Calculated properties

Within SevenNet-0+D3(BJ) (machine-learned potential), Sn3GeS2Se6 (No. 156) (-1.2% uniaxial strain along [1-100]) is found to have a strain energy per atom of 0.757 meV/atom and an applied uniaxial stress (σ > 0 for tension) of -0.820 GPa.
Within DFT (LDA), scheelite-type MoCaO4 (No. 88) (+1% biaxial strain in the (110) plane) is found to have a strain energy per atom of 1.014 meV/atom and a ⟨σ∥⟩ (tension positive) of 1.348 GPa.
MoYRa2O6 (No. 225) (+1.5% biaxial strain in the (001) plane) was studied in PET-MAD-S 1.6 (machine-learned potential), where its strain energy per atom equals 4.921 meV/atom and its ⟨σ∥⟩ (tension positive) equals 3.428 GPa.
Al3ScInN5 (No. 160) (-1.2% uniaxial strain along [0001]) was studied in MACE-MPA-0 (machine-learned potential), where its strain energy per atom equals 1.535 meV/atom and its applied uniaxial stress (σ > 0 for tension) equals -3.273 GPa.
W (No. 229) (+2.25% uniaxial strain along [110]) was studied in GFN1-xTB (tight binding), where its strain energy per atom equals 9.423 meV/atom and its applied uniaxial stress (σ > 0 for tension) equals 7.516 GPa.
ZrSrN2 (No. 166) (+2.4% biaxial strain in the (0001) plane) was studied in DFT-r2SCAN, where its strain energy per atom equals 18.64 meV/atom and its ⟨σ∥⟩ (tension positive) equals 8.364 GPa.
LuMgNO (P4/mmm) (+1% biaxial strain in the (110) plane) was studied in rSCAN, where its strain energy per atom equals 2.695 meV/atom and its ⟨σ∥⟩ (tension positive) equals 3.787 GPa.
Within r2SCAN+D3(BJ), ordered Hf0.5Zr0.5S2 (No. 164) (+0.75% biaxial strain in the (0001) plane) is found to have a strain energy per atom of 1.248 meV/atom and a ⟨σ∥⟩ (tension positive) of 1.273 GPa.
AlIn3As2Sb2 (No. 156) (+2% uniaxial strain along [0001]) was studied in PET-OMAD-S (machine-learned potential), where its strain energy per atom equals 2.887 meV/atom and its applied uniaxial stress (σ > 0 for tension) equals 1.567 GPa.
InYGe2O7 (No. 5) (-2% biaxial strain in the (001) plane) was studied in PET-OMAD-S (machine-learned potential), where its strain energy per atom equals 5.932 meV/atom and its ⟨σ∥⟩ (tension positive) equals -3.580 GPa.
Within vdW-DF-cx, Be2SnSiAs4 (I-4) (-0.8% biaxial strain in the (110) plane) is found to have a strain energy per atom of 1.365 meV/atom and a ⟨σ∥⟩ (tension positive) of -1.302 GPa.
Within DFT-HSE06, In4AuCuSc6 (No. 139) (-3% biaxial strain in the (001) plane) (remark: doubtful) is found to have a strain energy per atom of 10.25 meV/atom.